Compound; Space group; Case; Method; E_surf [J/m2]
RuLa2N3; Immm, orthorhombic; (103) surface plane; r2SCAN; 1.4
Zn3Ni20B6; Fm-3m, cubic; (111) surface plane, treated as non-magnetic; r2SCAN; 2.2
C14 Co3W2Si; -; (10-10) surface plane, treated as non-magnetic; PBEsol; 3.3
Be2BPN4; P21/c; (010) surface; r2SCAN; 1.2